HSE06, on the structure from r2SCAN+rVV10, of the electrons alone, at long wavelengths gives NaScS2 in R-3m a refractive index from the HSE06 hybrid functional of 2.270 and a Δn (HSE06) of 0.334. HSE06, on the structure from r2SCAN+rVV10, of the electrons alone, at long wavelengths gives NaBeAs in P4/nmm a refractive index from the HSE06 hybrid functional of 2.705 and a Δn (HSE06) of 0.323. HSE06, on the structure from r2SCAN, of the electrons alone, at long wavelengths gives Mg2NCl in P3m1 a refractive index from the HSE06 hybrid functional of 2.009 and a Δn (HSE06) of 0.081. HSE06, on the structure from r2SCAN, of the electrons alone predicts that InBF4 in I-42m has a refractive index from the HSE06 hybrid functional of 1.497 and a Δn (HSE06) of 0.019. HSE06, on the structure from r2SCAN+rVV10, of the electrons alone, at long wavelengths gives LuWN3 in R3c a refractive index from the HSE06 hybrid functional of 3.109 and a Δn (HSE06) of 0.434. HSE06, on the structure from r2SCAN+rVV10, of the electrons alone, at long wavelengths gives NaCl-type MgSe a refractive index from the HSE06 hybrid functional of 2.426 and a Δn (HSE06) of 0.000. Experimentally, it has a refractive index of 2.44 (rock salt, at 589 nm). HSE06, on the structure from r2SCAN+rVV10, of the electrons alone gives Li3BN2 in C2/m a refractive index from the HSE06 hybrid functional of 1.893 and a Δn (HSE06) of 0.303. HSE06, on the structure from r2SCAN, of the electrons alone, at long wavelengths predicts that NaB2CN in Pmma has a refractive index from the HSE06 hybrid functional of 2.121 and a Δn (HSE06) of 0.629. HSE06, on the structure from HSE06, of the electrons alone predicts that ordered LiSr0.5Ca0.5F3 in Cm has a refractive index from the HSE06 hybrid functional of 1.469 and a Δn (HSE06) of 0.021. HSE06, on the structure from r2SCAN+rVV10, of the electrons alone, at long wavelengths predicts that BaLa2S4 in I-42d has a refractive index from the HSE06 hybrid functional of 2.505 and a Δn (HSE06) of 0.025. HSE06, on the structure from HSEsol, of the electrons alone, at long wavelengths gives wurtzite MgTe a refractive index from the HSE06 hybrid functional of 2.233 and a Δn (HSE06) of 0.022. HSE06, on the structure from PBE0, of the electrons alone, at long wavelengths predicts that Li2SiF6 in P312 has a refractive index from the HSE06 hybrid functional of 1.369 and a Δn (HSE06) of 0.013.